Computed values

[r2SCAN, of the electrons alone, at long wavelengths] Pb2Al6SnSi6O24 (space group P-3, no. 147): n = 1.709, optical anisotropy Δn = 0.003
[r2SCAN, of the electrons alone, at long wavelengths] NaSbTe2 (space group Fd-3m, no. 227): n = 3.739, optical anisotropy Δn = 0.000
[HSEsol, of the electrons alone, at long wavelengths] LaTaO4 (space group P21): n = 2.105, optical anisotropy Δn = 0.045